Computed values

LAK gives ordered AlP0.25As0.75 (R3m, no. 160) (remark: doubtful: it includes the strain energy of another functional's geometry) a formation energy from the elements of -0.6 eV atom⁻¹.